| Compound | System | Functional | Remark | Gain of s electrons in the atom's sphere (relative to the same atom without the defect) |
|---|---|---|---|---|
| melt-quenched amorphous InGaZnO4 (quench rate 270 K/ps) | In atom (with a share of the trapped electrons; neighbours O at 2.10, 2.20, 2.36 and 2.37 Å; nearest metal Ga at 2.64 Å; 2.53 Å from the defect) at interstitial H (charge -1; as a hydroxyl; nearest metals Zn at 2.4 Å, Zn at 2.4 Å, In at 2.5 Å, Ga at 2.6 Å and In at 2.6 Å) | r2SCAN | a learned potential made the glass; metals trap two of the electrons, and in HSE06 such forms are almost never as stable as charge +1 | 0.16 |